Simulation summary

Compound & System & Method & Remark & Reactive adsorption energy from the gas (negative if exothermic) [eV] \\
\hline
trisilylamine adsorbed on bare Si(100), with buckled dimers (p(2×2)) & coverage 0.85 per nm², reacted: split into Si3NH8 (on Si) and H (on Si), 1 Si-H bond opened & RPBE-D3//r2SCAN+rVV10 & the same calculation in r2SCAN+rVV10 missed its lab check; other products may be lower & -2.32 \\
HfCl$_{4}$ adsorbed on the bare a-HfO$_{2}$ surface (a = amorphous) & coverage 0.84 per nm², reacted: split into HfCl3 (on Hf and O) and Cl (on Hf), 1 Hf-Cl bond opened & rev-vdW-DF2//r2SCAN+rVV10 & not checked against measurements; one small patch, and a learned potential made the glass; other products may be lower & -3.44 \\
GaMe3 adsorbed on amorphous InGaZnO4 with 6.9 OH per nm² & coverage 0.86 per nm², reacted: split into GaC2H6 (on O) and CH3 (on Ga), 1 Ga-C bond opened & HSE06-D3//r2SCAN+rVV10 & not checked against measurements; one small patch, and a learned potential made the glass; the surface is metastable, as it has a lower form; other products may be lower & -1.93 \\
SiF$_{3}$ on α-cristobalite SiO$_{2}$(101) with 4.9 single silanols per nm² & coverage 0.61 per nm², reacted: its Si on 1 O, H came loose from the slab, and in the surface 2 O-H bonds opened and 1 O-H bond formed & r2SCAN+rVV10 & this method missed its lab check; other products may be lower & -1.07 \\
H2O adsorbed on β-Si3N4(0001) with 6.0 Cl and 6.0 NH per nm² & coverage 0.67 per nm², reacted: split into OH (on Si) and HCl (with Cl from the surface, unbound), 1 O-H bond opened & r2SCAN+rVV10 & not checked against measurements; other products may be lower & -0.53 \\
adsorbed TaCl$_{5}$ on bare Mo(110) & coverage 0.89 per nm², reacted: split into TaCl3 (on Mo) and 2 × Cl (on Mo), 2 Ta-Cl bonds opened & rev-vdW-DF2 & the same calculation in r2SCAN+rVV10 missed its lab check; other products may be lower & -4.93 \\
BCl$_{3}$ on Ru(0001) precovered with 0.25 ML O in hcp sites, (2×2) cell & coverage 0.99 per nm², reacted: split into BCl2 (on O and Ru) and Cl (on Ru), 1 B-Cl bond opened & rev-vdW-DF2 & not checked against measurements; other products may be lower & -2.58 \\
Ta(NMe2)5 adsorbed on amorphous Al2O3 with 7.2 OH per nm² & coverage 0.45 per nm², reacted: TaC10H31N5 (with H from the surface, on O) & rev-vdW-DF2//r2SCAN+rVV10 & not checked against measurements; one small patch, and a learned potential made the glass; the surface is metastable, as it has a lower form; other products may be lower & -1.63 \\
MoO2Cl2 adsorbed on bare AlN(10-10) & coverage 1.08 per nm², reacted: split into MoO2Cl (on Al and N) and Cl (on Al), 1 Mo-Cl bond opened & ωB97M-V//r2SCAN+rVV10 & not checked against measurements; other products may be lower & -4.84 \\
PH$_{3}$ on Ir(111) precovered with 0.25 ML O in fcc sites, (2×2) cell & coverage 0.98 per nm², reacted: split into PH (on Ir and O), OH (with O from the surface, unbound) and H (on Ir), 2 P-H bonds opened & RPBE & not checked against measurements; other products may be lower & -2.71 \\
tBuNH2 adsorbed on hydroxylated anatase TiO2(001), with 4.7 terminal OH per nm² & coverage 0.78 per nm², reacted: C4H12N (with H from the surface, unbound) & ωB97M-V//r2SCAN+rVV10 & not checked against measurements; the real surface's reconstruction is left out; other products may be lower & -1.26 \\
hydroxylated wurtzite ZnO(10-10) with 3.0 terminal OH, 3.0 bridging OH and 3.0 H$_{2}$O per nm², with Si$_{2}$Cl$_{6}$ adsorbed & coverage 0.75 per nm², reacted: split into Si2Cl5 (on O) and Cl (unbound), 1 Si-Cl bond opened & rev-vdW-DF2//r2SCAN+rVV10 & not checked against measurements; other products may be lower & -1.67 \\